Simulation summary

Q: What does PET-OMat-S (machine-learned potential) give for neutral nickel on the tin site in D019 Ni3Sn (24-atom cell, Ni-rich)?
A: The formation energy is 0.74 eV.

Q: What does r2SCAN give for WSO2 in P4/mmm?
A: The volume is 17.0 Å³ per atom.

Task: estimate the AM05 result for bismuth substituting for cadmium (site 2 of 3) in Cd5ZnSe6 in R3 (1 in 10) (remark: doubtful: the moment doesn't fit the electron count, so bands are partly filled on this k-mesh).
Answer: net spin moment of the cell 0.778 μB and largest spin moment on one atom 0.431 μB

Task: estimate the r²SCAN+rVV10 result for Al7SnSe6S2 in P3m1 (close pair) (remark: doubtful: it includes the strain energy of another functional's geometry).
Answer: interaction energy of the pair (negative for attraction) 0.075 eV